Computed values

We ran DFT (r2SCAN) on orthorhombic Ni$_2$CoNbSi$_5$ [Imm2] and found that its formation energy is -0.39 eV per atom.